Simulation summary

Calculations on interstitial oxygen in amorphous indium gallium zinc oxide (In:Ga:Zn = 3:2:1) (where the defect of charge 0 is a peroxide species, first O coordinated to Ga at 1.88 Å and In at 2.26 Å, second to In at 2.10 and 2.24 Å) with hybrid DFT (HSE06) (remark: a learned potential made the glass; not checked against measurements, and a related check on crystals missed; a single hole may be bound too weakly; one site in one model) yield a transition level below conduction band (0/-1) of 0.20 eV, a transition level below conduction band (-1/-2) of 1.52 eV, a transition level above valence band (0/-1) of 2.22 eV and a transition level above valence band (-1/-2) of 0.89 eV.
With dielectric-dependent range-separated hybrid r2SCAN, we obtain for Y_B in free-standing monolayer h-BN (remark: the electrons may not be bound; the conduction band edge is a weakly bound state; such values missed their lab check) a transition level below conduction band (0/-1) of 1.77 eV.
Calculations on V_O in a-In-Ga-Zn-O (In:Ga:Zn = 1:2:1) (site-averaged) with DD-PBE0 (remark: a learned potential made the glass; not checked against measurements) yield a transition level below conduction band (+2/0) of 0.56 eV and a transition level below conduction band (+2/0, after any downhill hop at each charge) of 0.25 eV.
Calculations on amorphous gallium zinc oxide (1:2 Ga:Zn) with one O replaced by F (oxygen position formerly bound to one gallium (1.77 Å) and two zinc atoms (1.90, 1.96 Å)) with hybrid DFT (HSE06) (remark: a learned potential made the glass; not checked against measurements; one site in one model; the ion has left its site, so it's more like an interstitial near a neutral vacancy) yield a transition level below conduction band (+1/-1) of -0.42 eV.